Calculated properties

1. iPr-dad adsorbed on Co/Si-terminated CoSi2(110), iPr-dad: 1,4-diisopropyl-1,4-diazabutadiene: rev-vdW-DF2 (remark: this method missed its lab check on binding energies) harmonic Gibbs free energy of adsorption at 10 Pa and 200 °C -1.07 eV, harmonic Gibbs free energy of adsorption at 10 Pa and 300 °C -0.74 eV, harmonic Gibbs free energy of adsorption at 10 Pa and 400 °C -0.42 eV
2. Al(acac)I2 adsorbed on Al-terminated θ-CuAl2(001), acac: acetylacetonate: rev-vdW-DF2 (remark: this method missed its lab check on binding energies; an adsorbate has partly split) harmonic Gibbs free energy of adsorption at 10 Pa and 200 °C -0.72 eV, harmonic Gibbs free energy of adsorption at 10 Pa and 300 °C -0.40 eV, harmonic Gibbs free energy of adsorption at 10 Pa and 400 °C -0.08 eV
3. H2 on the Si-terminated (110) surface of Mo3Si: optB88-vdW//rev-vdW-DF2 (remark: the same calculation in rev-vdW-DF2 missed its lab check on binding energies) harmonic Gibbs free energy of adsorption at 10 Pa and 200 °C 0.70 eV, harmonic Gibbs free energy of adsorption at 10 Pa and 300 °C 0.90 eV, harmonic Gibbs free energy of adsorption at 10 Pa and 400 °C 1.10 eV
4. CF4/Cu(111): optB88-vdW//rev-vdW-DF2 (remark: the same calculation in rev-vdW-DF2 missed its lab check on binding energies) harmonic Gibbs free energy of adsorption at 10 Pa and 200 °C 0.85 eV, harmonic Gibbs free energy of adsorption at 10 Pa and 300 °C 1.05 eV, harmonic Gibbs free energy of adsorption at 10 Pa and 400 °C 1.25 eV
5. MoOI4/Mo(321): rev-vdW-DF2 (remark: this method missed its lab check on binding energies; some starts fell apart, so it may be short-lived) harmonic Gibbs free energy of adsorption at 10 Pa and 200 °C -7.01 eV, harmonic Gibbs free energy of adsorption at 10 Pa and 300 °C -6.72 eV, harmonic Gibbs free energy of adsorption at 10 Pa and 400 °C -6.43 eV
6. CH3CCC(CH3)O on the Al-terminated (100) surface of RuAl: RPBE//rev-vdW-DF2 (remark: the same calculation in rev-vdW-DF2 missed its lab check on binding energies) harmonic Gibbs free energy of adsorption at 10 Pa and 200 °C -0.42 eV, harmonic Gibbs free energy of adsorption at 10 Pa and 300 °C -0.12 eV, harmonic Gibbs free energy of adsorption at 10 Pa and 400 °C 0.18 eV
7. adsorbed AlCp(CH3CH(CH2)CH3)2 on the Al–Sc-terminated (111) surface of Al3Sc: rev-vdW-DF2 (remark: this method missed its lab check on binding energies) harmonic Gibbs free energy of adsorption at 10 Pa and 200 °C -0.08 eV, harmonic Gibbs free energy of adsorption at 10 Pa and 300 °C 0.23 eV, harmonic Gibbs free energy of adsorption at 10 Pa and 400 °C 0.54 eV
8. SiH4 on Si-terminated hexagonal MoSi2(10-11): r²SCAN+rVV10//rev-vdW-DF2 (remark: the same calculation in rev-vdW-DF2 missed its lab check on binding energies) harmonic Gibbs free energy of adsorption at 10 Pa and 200 °C 0.69 eV, harmonic Gibbs free energy of adsorption at 10 Pa and 300 °C 0.86 eV, harmonic Gibbs free energy of adsorption at 10 Pa and 400 °C 1.03 eV